Computed values

Task: estimate the a mean-field microkinetic model on r²SCAN+rVV10//rev-vdW-DF2 (worse than guessing on published processes) result for thermal ALD of RuAl on Al-terminated RuAl(100) from RuCl4, then Al(CH3)3 (doses: 10 Pa for 2 s then 100 Pa for 10 s, with 5 s purges) (remark: this model missed its lab check; growth from the precursor alone may be false; the precursor may be bound too weakly, as this method favours another spin; saturation is unsure, as dense layers rebuild the surface).
Answer: lowest temperature of the ALD window (scanned from 50 to 400 °C) 300 °C and highest temperature of the ALD window (scanned from 50 to 400 °C) 300 °C

Task: estimate the a mean-field microkinetic model on rev-vdW-DF2 (worse than guessing on published processes) result for thermal ALD of Ir on Ir(111) using Ir(EtCp)(COD) and N2H4 (doses: 10 Pa for 2 s then 100 Pa for 10 s, with 5 s purges, cod: 1,5-cyclooctadiene) (remark: this model missed its lab check; the model has no sink for the precursor's carbon, so any that stays limits growth; rests on which adsorbates are assumed to crowd each other; the precursor may go on decomposing, so the real window may end far lower; the film may be impure).
Answer: lowest temperature of the ALD window (scanned from 50 to 400 °C) 400 °C

Q: What does a mean-field microkinetic model on rev-vdW-DF2 (worse than guessing on published processes) give for thermal ALD of Mo on Mo(321) from Mo((CH3)3CN)2(N(CH3)2)2, then O2, then H2 (doses: 10 Pa for 2 s then 100 Pa for 10 s then 100 Pa for 10 s, with 5 s purges) (remark: this model missed its lab check; every site acts as a step edge in the model; the model has no sink for the precursor's carbon, so any that stays limits growth; saturation is unsure, as dense layers rebuild the surface; rests on which adsorbates are assumed to crowd each other; the precursor may go on decomposing, so the real window may end far lower; the film may be impure)?
A: The lowest temperature of the ALD window (scanned from 50 to 400 °C) is 375 °C.

Q: What does a mean-field microkinetic model on optB88-vdW//rev-vdW-DF2 (worse than guessing on published processes) give for thermal ALD of Rh on Rh(111) from Rh(cod)Cp, then O2, then H2 (doses: 10 Pa for 2 s then 100 Pa for 10 s then 100 Pa for 10 s, with 5 s purges, cod: 1,5-cyclooctadiene) (remark: this model missed its lab check; the model has no sink for the precursor's carbon, so any that stays limits growth; near this end, the cycles swing, perhaps falsely, and their mean is taken)?
A: The lowest temperature of the ALD window (scanned from 50 to 400 °C) is 150 °C.

Task: estimate the a mean-field microkinetic model on optB88-vdW//rev-vdW-DF2 (worse than guessing on published processes) result for the Rh(CH2CHCH2)(CO)2/purge/SiH2I2/purge sequence for thermal RhSi ALD on MnP-structured RhSi(011) with Si termination (cell axes b < a < c) (doses: 10 Pa for 2 s then 100 Pa for 10 s, with 5 s purges) (remark: this model missed its lab check; growth from the precursor alone may be false; the model has no sink for the precursor's carbon, so any that stays limits growth; the window has gaps; a dose's limit may be the assumed depth at some temperatures).
Answer: lowest temperature of the ALD window (scanned from 50 to 400 °C) 200 °C

Task: estimate the a mean-field microkinetic model on optB88-vdW//rev-vdW-DF2 (worse than guessing on published processes) result for the three-pulse thermal ALD process for NiSi with Ni(CO)4 first, SiH4 second and H2 third on Ni- and Si-co-terminated NiSi(111) (doses: 10 Pa for 2 s then 100 Pa for 10 s then 100 Pa for 10 s, with 5 s purges) (remark: this model missed its lab check; growth from the precursor alone may be false; the model has no sink for the precursor's carbon, so any that stays limits growth).
Answer: lowest temperature of the ALD window (scanned from 50 to 400 °C) 200 °C

Q: What does a mean-field microkinetic model on rev-vdW-DF2 (worse than guessing on published processes) give for thermal ALD of MoSi2 on Si-terminated tetragonal MoSi2(112) from MoCl4, then SiH4, then H2 (doses: 10 Pa for 2 s then 100 Pa for 10 s then 100 Pa for 10 s, with 5 s purges) (remark: this model missed its lab check; some by-products' volatility is assumed; saturation is unsure, as dense layers rebuild the surface; rests on which adsorbates are assumed to crowd each other; the precursor may go on decomposing, so the real window may end far lower; the film may be impure; a dose's limit may be the assumed depth at some temperatures)?
A: The lowest temperature of the ALD window (scanned from 50 to 400 °C) is 325 °C and the highest temperature of the ALD window (scanned from 50 to 400 °C) is 400 °C.

Q: What does a mean-field microkinetic model on RPBE//rev-vdW-DF2 (worse than guessing on published processes) give for thermal ALD of ruthenium films on Ru(10-11) from RuO4, with H2 as the second reactant (doses: 10 Pa for 2 s then 100 Pa for 10 s, with 5 s purges) (remark: this model missed its lab check)?
A: The lowest temperature of the ALD window (scanned from 50 to 400 °C) is 75 °C and the highest temperature of the ALD window (scanned from 50 to 400 °C) is 300 °C.

Task: estimate the a mean-field microkinetic model on r²SCAN+rVV10//rev-vdW-DF2 (worse than guessing on published processes) result for CoCl2 + NH3 + H2 thermal ALD of Co on an Co(0001) substrate, reactants dosed in the order listed (doses: 10 Pa for 2 s then 100 Pa for 10 s then 100 Pa for 10 s, with 5 s purges) (remark: this model missed its lab check; growth may be false or begin too cold, as the functionals may put it too far downhill).
Answer: lowest temperature of the ALD window (scanned from 50 to 400 °C) 375 °C and highest temperature of the ALD window (scanned from 50 to 400 °C) 400 °C

Task: estimate the a mean-field microkinetic model on r²SCAN+rVV10//rev-vdW-DF2 (worse than guessing on published processes) result for thermal ALD of WSi2 on Si-terminated tetragonal WSi2(112) from WCl5, then SiH3N(CH3)2 (doses: 10 Pa for 2 s then 100 Pa for 10 s, with 5 s purges) (remark: this model missed its lab check; some by-products' volatility is assumed; saturation is unsure, as dense layers rebuild the surface; a dose's limit may be the assumed depth at some temperatures).
Answer: lowest temperature of the ALD window (scanned from 50 to 400 °C) 325 °C and highest temperature of the ALD window (scanned from 50 to 400 °C) 400 °C

Q: What does a mean-field microkinetic model on r²SCAN+rVV10//rev-vdW-DF2 (worse than guessing on published processes) give for thermal ALD of RhAl on Al/Rh-terminated RhAl(110) from Rh(C2H4)2Cp, then Al(CH3)3, then H2 (doses: 10 Pa for 2 s then 100 Pa for 10 s then 100 Pa for 10 s, with 5 s purges) (remark: this model missed its lab check; the model has no sink for the precursor's carbon, so any that stays limits growth)?
A: The lowest temperature of the ALD window (scanned from 50 to 400 °C) is 225 °C.